Simulation summary

rVV10 predicts that GaAlTe2 (Cm, No. 8) (remark: doubtful: it relaxed to a cell whose proportions differ from the given one's by over 8%) has a mh* (harmonic average over directions) of 0.170 m0, a Hill shear modulus of 14.78 GPa, a Young's modulus (Voigt–Reuss–Hill average) of 37.25 GPa, a highest Γ-point phonon frequency of the simulation cell of 358.1 1/cm, a ΔE_mix vs. R-3m GaTe and R-3m AlTe of -14.15 meV/atom and a Hill-averaged Poisson ratio of 0.260. PET-MAD-S 1.6 (machine-learned potential) gives Bi substituting for Sb (next to 1 Au, 2 Pd and 1 Sb) in Pd3AuSb8 (R-3) (1 in 16) a substitution energy E_sub of 0.21 eV. SevenNet-0 (machine-learned potential) gives Sn4Zn4AsP5Sb2 (P1, No. 1) a mean atomic volume of 25.5 Å3/atom. HSE06 gives SiGe (R3, No. 146) a calculated ε(lowest unoccupied) − ε(highest occupied) of 0.052 eV. r2SCAN+SOC gives an yttrium atom occupying a lanthanum lattice site (Y_La) (next to 4 Ag, 6 La and 4 Zn) in Zn3AgLa4 (P4/mmm, No. 123) (site fraction 1/16) (remark: doubtful: it includes the strain energy of another functional's geometry) a substitution energy E_sub of -0.11 eV. HISS gives AgCs3F4(100) surface (Immm, No. 71) (4.0 Å thick) a calculated smallest direct gap of 4.372 eV. LDA gives a neutral P vacancy (site 2 of 3) in Ga7P3As3Sb (Cm) (42-atom cell) a calculated ε(lowest unoccupied) − ε(highest occupied) of 0.000 eV. vdW-DF2 gives the neutral titanium vacancy (V_Ti) in WTiK2N4 (I-4, No. 82) (cell size N_atoms = 40) a total spin moment ms of the cell of 4 μB and a largest on-site spin moment of 0.388 μB. r2SCAN+SOC predicts that an indium atom occupying a mercury lattice site (In_Hg) in HgCu2GeSe2Te2 (C2, No. 5) (site fraction 1/4) has a DOS near EF (about ±0.4 eV) of 0.180 states/eV per atom. r2SCAN predicts that Ga4Cu2Au3Ag (Amm2, No. 38) has a ρ of 11.48 g/cm³, a mean nearest-neighbor separation of 2.548 angstrom, a cell length a of 4.904 angstrom, a unit cell dimension b of 4.906 angstrom, a lattice constant c of 13.28 angstrom and an average nearest-neighbor distance around Ag (CN = 10) of 2.800 angstrom. PBEsol predicts that the (110) surface of TaNi4Al5 (P4/mmm) (4.0 Å film) (remark: doubtful) has a DOS near EF (about ±0.2 eV) of 0.595 states/eV per atom. r2SCAN gives a niobium atom occupying a zinc lattice site (Nb_Zn) in chalcopyrite-type zinc germanium phosphide (site fraction 1/8) (remark: doubtful) a substitution energy E_sub of 1.62 eV. r2SCAN predicts that a (100) surface slab of Mo2V5 (film thickness ~9 Å, {332}-oriented with respect to the parent cubic axes, Nb in place of the outermost V) has a work function φ of 3.50 eV. PBEsol predicts that neutral niobium on the aluminum site (Nb_Al) (site 3 of 3) in Al5Co6Nb (Cmmm, No. 65) (cell size N_atoms = 36) has a DOS near EF (about ±0.4 eV) of 0.570 states/eV per atom, an electron spin polarization in an energy window around EF of 25.52 %, a total spin moment ms of the cell of 7.747 μB and a largest on-site spin moment of 0.512 μB. HSE06 gives neutral scandium on the aluminum site (Sc_Al) in Al2Sc4YN7 (C2/m, No. 12) (cell size N_atoms = 42) a calculated largest gap near EF of 1.388 eV and a calculated ε(lowest unoccupied) − ε(highest occupied) of 1.388 eV. r2SCAN gives ZnHgCd2Te4 (P1, No. 1) a mean atomic volume of 33.5 Å3/atom. PET-OMAD-S (machine-learned potential) predicts that GaSiO3(11-20) surface (P-31m, No. 162) (4.7 Å thick) (remark: doubtful: the cells may differ in a second way, such as a distortion that only some of them made, so their differences needn't come from the stated change) has a surface energy σ of 1.02 J/m^2. PET-MAD-S 1.6 (machine-learned potential) predicts that PdCu3Sr4 (Pm, No. 6) has an E_f of -0.23 eV/atom. PBEsol+DMFT predicts that a bismuth atom occupying an indium lattice site (Bi_In) in inverse perovskite InTi3N (site fraction 1/8) has a largest persistent d-electron local moment in the paramagnet of 0.352 μB and an instantaneous d-shell moment (maximum over sites) of 1.636 μB. r2SCAN+rVV10 predicts that a titanium atom occupying a scandium lattice site (Ti_Sc) (next to 2 As and 3 S) in Sc8As4S3 (C2/m, No. 12) (site fraction 1/16) has a DOS near EF (about ±0.4 eV) of 0.423 states/eV per atom. r2SCAN+rVV10 gives an arsenic atom occupying an antimony lattice site (As_Sb) (13-fold site) in Fe3Ti2Sb2 (R3m, No. 160) (site fraction 1/8) a substitution energy E_sub of -0.42 eV. HSE06+D3 predicts that a sheet of Hf2ZrSe4Te2 (Cm) (1 layer) has a cleavage energy Ecl of 0.24 J/m^2. HSE06 predicts that La4Sr(110) surface (I4/mmm, No. 139) (7.8 Å thick) has a calculated energy band gap of 0.00 eV. HSE06 predicts that an iodine atom occupying a tellurium lattice site (I_Te) (site 2 of 3) in Zn4STe3 (R3m, No. 160) (site fraction 1/12) has a calculated largest gap near EF of 1.140 eV and a calculated ε(lowest unoccupied) − ε(highest occupied) of 0.000 eV. r2SCAN+D3(BJ) gives neutral tellurium on the indium site (Te_In) (site 2 of 2) in In2BiSbTe6 (Cm, No. 8) (30-atom cell, chemical potentials of the pure elements) a formation energy E_f of 1.60 eV. HSE03 predicts that Zr3Ge2 (P4/mbm, No. 127) has a DOS near EF (about ±0.4 eV) of 0.625 states/eV per atom. r2SCAN+SOC gives a silicon atom occupying a gallium lattice site (Si_Ga) in GaZnAu6Ba2 (R-3m, No. 166) (site fraction 1/4) a DOS near EF (about ±0.4 eV) of 0.406 states/eV per atom. r2SCAN-L gives Sn2Ta(0001) surface (P6422, No. 181) (7.4 Å thick) a work function φ of 4.18 eV. r2SCAN predicts that a (001) surface slab of Nb3Ti3Zr (~15 Å thick, indexed on the ordered crystal's axes, outermost Zr replaced by Hf) has a work function φ of 3.38 eV. PET-OMAD-S (machine-learned potential) gives a neutral V vacancy (site 2 of 5) in V12MnAl3 (Pmmm) (32-atom cell, from the pure elements) a formation energy E_f of 1.98 eV. PBEsol gives the (10-10) surface of Yb3AuIn3Ge2 (P-62m) (6.3 Å film) a work function φ of 3.57 eV. HSE06 gives a lanthanum atom occupying an yttrium lattice site (La_Y) in yttrium disulfide (YS2) (C2/m, No. 12) (site fraction 1/8) a calculated largest gap near EF of 2.854 eV and a calculated ε(lowest unoccupied) − ε(highest occupied) of 2.854 eV.